Computed values

formula  symmetry  method  result
trigonal Ag$_{2}$ScS$_{2}$Cl  P-3m1  DFT (r2SCAN)  calculated band-gap energy 1.0 eV
tetragonal MgZr$_{3}$N$_{4}$  I4/mmm  DFT (r2SCAN)  volumetric mass density 6.29 g/cm³; energy relative to competing phases -14 meV/atom; crystal binding energy relative to isolated atoms 6.55 eV atom⁻¹; total DOS at the Fermi energy 0.19 per eV per atom
tetragonal Ba$_{8}$O(O$_{2}$)$_{7}$  I4mm  DD-RSH-CAM with spin-orbit coupling  calculated DD-RSH-CAM minimum direct gap minus fundamental gap 0.06 eV
YCu3S3  R-3  DFT (r2SCAN)  mean atomic volume 17 A^3/atom